Calculated properties

Task: estimate the BLYP result for the ordered PbSe0.5Te0.5(11-20) surface (R-3m, #166) (6.6 Å thick layer).
Answer: surface energy γ 0.39 J m⁻²

Task: estimate the GGA-PBEsol result for the Mo2Ta2AsP3(0 1 0) surface (Cm, #8) (8.3 Å thick layer).
Answer: surface energy γ 2.65 J m⁻²

Task: estimate the r²SCAN result for the half-Heusler SnAuY(1 1 0) surface (4.7 Å thick layer).
Answer: surface energy γ 1.21 J m⁻²

Task: estimate the r²SCAN result for the Al5Ni4Pt(1 1 0) surface (P4/mmm, #123) (8.2 Å thick layer) (remark: doubtful: it includes the strain energy of another functional's geometry).
Answer: surface energy γ 1.63 J m⁻²